geikielite (MgTiO3) [R-3] by r2SCAN+rVV10 (remark: the highest polar mode's) -> zone-center transverse-optic mode frequency ω_TO 716 cm^-1
potassium tantalate (KTaO₃) [Pm3̄m, #221] by B3LYP (remark: the highest polar mode's) -> zone-center transverse-optic mode frequency ω_TO 517 cm^-1